First-principles data

the titanium copper germanide TiCu₂Ge [P4/mmm, #123] was studied in MS1 (remark: doubtful: it includes the strain energy of another functional's geometry), where its E_f equals -0.30 eV atom⁻¹.

AgAl3AsPTe2 [I212121] was studied in TPSS (remark: doubtful: it includes the strain energy of another functional's geometry), where its E_f equals -0.39 eV atom⁻¹.

Within r²SCAN, the tantalum niobium molybdenum carbide Ta₅Nb₂MoC₈ [Pm, #6] is found to have an E_f of -0.28 eV atom⁻¹.

Within r²SCAN, Sc₃LaN₂O₃ [Cm, #8] is found to have an E_f of -2.80 eV atom⁻¹.

Within LDA, Mo₂TaS₃Se₃ [Cm, #8] (remark: doubtful: it includes the strain energy of another functional's geometry) is found to have an E_f of -0.94 eV atom⁻¹.

the tantalum niobium selenide Ta₃Nb₂Se₄ [Cm, #8] was studied in PET-MAD-S 1.6 (machine-learned potential), where its E_f equals -0.65 eV atom⁻¹.

Within LDA, GaAl₅In₂Te₄S₄ [Cm, #8] (remark: doubtful: it includes the strain energy of another functional's geometry) is found to have an E_f of -0.52 eV atom⁻¹.

the Ta-V-Fe compound TaV₂Fe₃ [P4/mmm, #123] was studied in GGA-PBEsol, where its E_f equals -0.20 eV atom⁻¹.

Within BEEF-vdW, the Mg-Ti-Ir compound MgTi₂Ir₂ [P4/mbm, #127] (remark: doubtful: it includes the strain energy of another functional's geometry) is found to have an E_f of -0.65 eV atom⁻¹.

the Co-Ag-Al compound Co₂AgAl₃ [P4/mmm, #123] was studied in HSE06 (remark: doubtful: it includes the strain energy of another functional's geometry), where its E_f equals -0.29 eV atom⁻¹.

MgVO3 [Cmcm] was studied in BEEF-vdW (remark: doubtful: it includes the strain energy of another functional's geometry), where its E_f equals -2.63 eV atom⁻¹.

Within r2SCAN+rVV10, a two-dimensional structure of CrSeI [Pmmn, #59] (1-layer slab) is found to have an E_f of -0.83 eV atom⁻¹.